Calculated properties

| Crystal | Symmetry | System | Theory | Remark | Result |
|---|---|---|---|---|---|
| Ir2Rh3Ni2 | P-1 | - | r2SCAN meta-GGA | - | volume 13.0 Å³ per atom |
| Sc2Ag3 | I4/mmm, tetragonal | - | HSE06 hybrid DFT | - | density of states within about 0.4 eV of the Fermi level 0.477 states/eV per atom |
| Sr2Mg3GaSn4 | P-4m2, tetragonal | Ga_Sn (q = 0) (site 2 of 3), 30-atom supercell, referenced to the pure elements | r2SCAN meta-GGA | doubtful | defect formation energy 0.22 eV |
| aluminum diboride | P6/mmm, hexagonal | As_Al, 1 in every 18 substituted | MS0 | - | density of states within about 0.4 eV of the Fermi level 0.106 states/eV per atom |
| Sn2GeSi11 | Cm, monoclinic | V_Si (q = 0) (site 7 of 11), 42-atom supercell, referenced to the pure elements | DFT (PBEsol) | - | defect formation energy 2.92 eV |
| RbKH2I4 | I422 | - | r2SCAN meta-GGA | - | transverse speed of sound in a polycrystal 1.246 km/s; elastic Debye temperature 124.3 K |
| ordered MnAl0.5Ga0.5Ge | Imma, orthorhombic | - | DFT (PBEsol) | - | net moment 0.55 μB per atom |
| Ti24Al8C15P | P3m1, trigonal | - | DFT (PBEsol) | - | density of states within about 0.4 eV of the Fermi level 0.335 states/eV per atom |
| PtAu(10-10) surface | P6_3/mmc, hexagonal | 14.5 Å slab | HSE06 hybrid DFT | - | work function 5.49 eV |
| LaPtInGa2 | P4/nmm, tetragonal | Pt_La (q = 0), supercell size: 30 atoms | DFT (PBEsol) | - | density of states within about 0.4 eV of the Fermi level 0.452 states/eV per atom |
| Rb3RhH6(110) surface | Fm-3m, cubic | 6.1 Å slab | MS0 | - | calculated band gap 2.38 eV |
| Rb2LiCrBr6 | P-3m1 | (10-10) surface, 6.3 Å film | HISS | - | calculated band gap 3.66 eV |